r2SCAN gives Si on Al's site next to a vacancy of O in alpha-Al2O3 (R-3c) (remark: Si_Al–v_O can rearrange into a lower defect; some electrons of Si_Al(-2) may be the host's own) an Eb (Si(Al)^-2 + v(O)^0 ⇌ (Si(Al)-v(O))^-2, positive if bound) of 2.68 eV.
HSE06 predicts that the aluminum–aluminum complex (AlSi–AlSi) in ZrSiO4 (zirconium silicate) (I41/amd) has an Eb (Al(Si)^0 + Al(Si)^0 ⇌ (Al(Si)-Al(Si))^0, positive if bound) of 0.88 eV and an Eb (Al(Si)^-1 + Al(Si)^-1 ⇌ (Al(Si)-Al(Si))^-2, positive if bound) of -0.23 eV.
HSE06 predicts that the lithium–silicon complex (Li(i)–Si(As)) in cubic gallium arsenide has an Eb (Si(As)^-1 + Li(i)^+1 ⇌ (Si(As)-Li(i))^0, positive if bound) of 0.40 eV.
r2SCAN gives the nitrogen–nitrogen complex (NSi–NSi) in diamond cubic silicon (Fd-3m) an Eb (N(Si)^0 + N(Si)^0 ⇌ (N(Si)-N(Si))^0, positive if bound) of 2.49 eV.
HSE06 predicts that the tin–nitrogen complex (SnHf–NO) in baddeleyite-type hafnium oxide (remark: some electrons of N_O–Sn_Hf(-3) may be the host's own) has an Eb (n-type limit, EF = Ec, positive if bound) of -0.68 eV.
PBE0 predicts that B on N's site next to a vacancy of N in h-BN (P63/mmc) (remark: B_N–v_N(-2) has rearranged away from the named sites) has an Eb (B(N)^-1 + v(N)^-1 ⇌ (B(N)-v(N))^-2, positive if bound) of 0.96 eV.
HSE06 predicts that Mg on In's site next to a vacancy of In in zinc-blende InP (F-43m) (remark: Mg_In–v_In can rearrange into a lower defect; v_In can rearrange into a lower defect) has an Eb (n-type limit, EF = Ec, positive if bound) of -0.77 eV.
r2SCAN predicts that the strontium–nitrogen complex (SrLa–NO) in hexagonal lanthanum oxide (P-3m1) (remark: the host may rearrange around N_O–Sr_La(+4); N_O–Sr_La(+4) may not be converged; the host may rearrange around N_O(+5); N_O(+5) may not be converged) has an Eb (N(O)^+5 + Sr(La)^-1 ⇌ (N(O)-Sr(La))^+4, positive if bound) of 1.30 eV.
HSE06 gives Al on Y's site next to a vacancy of O in cubic Y2O3 (Ia-3) an Eb (Al(Y)^0 + v(O)^+2 ⇌ (Al(Y)-v(O))^+2, positive if bound) of 1.18 eV, an Eb (Al(Y)^0 + v(O)^+1 ⇌ (Al(Y)-v(O))^+1, positive if bound) of 0.67 eV, an Eb (Al(Y)^0 + v(O)^0 ⇌ (Al(Y)-v(O))^0, positive if bound) of 0.41 eV, an Eb (Al(Y)^-1 + v(O)^0 ⇌ (Al(Y)-v(O))^-1, positive if bound) of 0.58 eV and an Eb (Al(Y)^-1 + v(O)^-1 ⇌ (Al(Y)-v(O))^-2, positive if bound) of 0.65 eV.
HSE06 gives Ca on Ga's site next to In on Ga's site in wurtzite GaN (P63mc) an Eb (Ca(Ga)^+1 + In(Ga)^0 ⇌ (Ca(Ga)-In(Ga))^+1, positive if bound) of 0.02 eV, an Eb (Ca(Ga)^0 + In(Ga)^0 ⇌ (Ca(Ga)-In(Ga))^0, positive if bound) of -0.02 eV and an Eb (Ca(Ga)^-1 + In(Ga)^0 ⇌ (Ca(Ga)-In(Ga))^-1, positive if bound) of -0.05 eV.
HSE06 gives the silicon–gallium complex (SiHf–GaHf) in ordered Hf0.5Zr0.5O2 (Pc) (alloy with ordered site occupancy) (remark: some electrons of Ga_Hf–Si_Hf(-3) may be the host's own; some electrons of Si_Hf(-2) may be the host's own) an Eb (Ga(Hf)^-1 + Si(Hf)^-2 ⇌ (Ga(Hf)-Si(Hf))^-3, positive if bound) of 0.20 eV.
PBE0 gives Hf on Ge's site next to interstitial H in alpha-quartz GeO2 (P3121) an Eb (Hf(Ge)^0 + H(i)^+1 ⇌ (Hf(Ge)-H(i))^+1, positive if bound) of 0.26 eV.
r2SCAN gives O on As's site next to a vacancy of As in zinc-blende AlAs (F-43m) (remark: the host may rearrange around O_As–v_As(-1); O_As–v_As can rearrange into a lower defect) an Eb (O(As)^0 + v(As)^-1 ⇌ (O(As)-v(As))^-1, positive if bound) of 1.24 eV.
HSE06 gives the titanium–scandium complex (TiSi–ScSi) in 4H-silicon carbide an Eb (p-type limit, EF = Ev, positive if bound) of 0.09 eV, an Eb (EF = Ev + Eg/2, positive if bound) of 0.13 eV, an Eb (n-type limit, EF = Ec, positive if bound) of 0.00 eV and an Eb (neutral pair from neutral constituents, positive if bound) of 0.09 eV.
PBE0 predicts that F on O's site next to N on O's site in HfSiO4 (I41/amd) has an Eb (F(O)^+1 + N(O)^+2 ⇌ (F(O)-N(O))^+3, positive if bound) of -0.51 eV, an Eb (F(O)^+1 + N(O)^+1 ⇌ (F(O)-N(O))^+2, positive if bound) of -0.13 eV, an Eb (F(O)^+1 + N(O)^0 ⇌ (F(O)-N(O))^+1, positive if bound) of 0.23 eV and an Eb (F(O)^+1 + N(O)^-1 ⇌ (F(O)-N(O))^0, positive if bound) of 0.70 eV.
HSE06 predicts that the hydrogen–beryllium complex (H(i)–Be(Ga)) in monoclinic gallium oxide has an Eb (Fermi level at the host's own trapped hole's level, positive if bound) of 0.01 eV, an Eb (EF = Ev + Eg/2, positive if bound) of 0.97 eV, an Eb (n-type limit, EF = Ec, positive if bound) of 0.97 eV and an Eb (neutral pair from neutral constituents, positive if bound) of 3.95 eV.
PBE0 gives the silicon–silicon complex (SiZr–SiZr) in monoclinic zirconia an Eb (Si(Zr)^0 + Si(Zr)^+1 ⇌ (Si(Zr)-Si(Zr))^+1, positive if bound) of 0.93 eV and an Eb (Si(Zr)^0 + Si(Zr)^0 ⇌ (Si(Zr)-Si(Zr))^0, positive if bound) of 0.79 eV.
r2SCAN predicts that the phosphorus–carbon complex (PSi–CSi) in zinc-blende Si0.5Ge0.5 (alloy with ordered site occupancy) (remark: C_Si–P_Si(+1) can rearrange into a lower defect; C_Si(0) can rearrange into a lower defect; P_Si(+1) can rearrange into a lower defect) has an Eb (C(Si)^0 + P(Si)^+1 ⇌ (C(Si)-P(Si))^+1, positive if bound) of 0.01 eV.
r2SCAN gives the zinc–carbon complex (ZnGa–CAs) in CuAu-type In0.5Ga0.5As (alloy with ordered site occupancy) an Eb (C(As)^-1 + Zn(Ga)^-1 ⇌ (C(As)-Zn(Ga))^-2, positive if bound) of -0.39 eV.
r2SCAN predicts that the vacancy–aluminum complex (VSc–AlSc) in cubic scandium oxide (remark: the host may rearrange around Al_Sc–v_Sc(+1); the host may rearrange around v_Sc(+1)) has an Eb (Al(Sc)^0 + v(Sc)^+1 ⇌ (Al(Sc)-v(Sc))^+1, positive if bound) of 0.49 eV.
PBE0 predicts that the antimony–fluorine complex (SbSn–FO) in rutile tin dioxide (P42/mnm) has an Eb (F(O)^+1 + Sb(Sn)^+1 ⇌ (F(O)-Sb(Sn))^+2, positive if bound) of -0.62 eV.
HSE06 gives a vacancy of S next to a vacancy of Zn in zinc-blende ZnS (F-43m) (remark: the host may rearrange around v_S–v_Zn(+2); the host may rearrange around v_Zn(+1)) an Eb (p-type limit, EF = Ev, positive if bound) of 0.98 eV.
HSE06 predicts that P on Si's site next to Si on N's site in β-Si3N4 (P63/m) (remark: P_Si–Si_N(-1) can rearrange into a lower defect; P_Si–Si_N can rearrange into a lower defect) has an Eb (P(Si)^0 + Si(N)^-1 ⇌ (P(Si)-Si(N))^-1, positive if bound) of 5.01 eV.
HSE06 predicts that the vacancy–tin complex (VIn–SnIn) in bixbyite indium oxide (Ia-3) (remark: the host may rearrange around Sn_In–v_In(+2); the host may rearrange around v_In(+1)) has an Eb (Sn(In)^+1 + v(In)^+1 ⇌ (Sn(In)-v(In))^+2, positive if bound) of 0.18 eV.